Computed values

At the PBE+D3 level, defect chalcopyrite CdGa2Se4 (I-4) (-0.75% biaxial strain in the (110) plane) shows a directionally averaged hole effective mass (harmonic mean) of 0.324 m_0.